Simulation summary

orthorhombic NiPdTe(010) (space group Pnma, #62) (9.4 Å film) was studied in HSE06, where its work function equals 4.86 eV.